Simulation summary

[r²SCAN] amorphous In-Ga-Zn oxide (In:Ga:Zn = 3:1:2), O atom (bonded to 2 In and 2 Zn; 3.76 Å from the defect) at an O vacancy (charge 0; the missing O was bonded to 3 In; nearest metals In at 1.3 Å, In at 1.9 Å, In at 2.6 Å, In at 3.6 Å and Zn at 3.8 Å) (remark: such values missed their lab check; a learned potential made the glass): electric quadrupole coupling constant C_Q of the O-17 nucleus = 2.34 MHz, EFG asymmetry parameter η = 0.41
[rev-vdW-DF2] CH₃Br(ads) on Si-terminated WSi₂(112), tetragonal phase (remark: this method missed its lab check on binding energies): harmonic free energy of adsorption at 10 Pa and 200 °C = 0.63 eV, harmonic free energy of adsorption at 10 Pa and 300 °C = 0.83 eV, harmonic free energy of adsorption at 10 Pa and 400 °C = 1.04 eV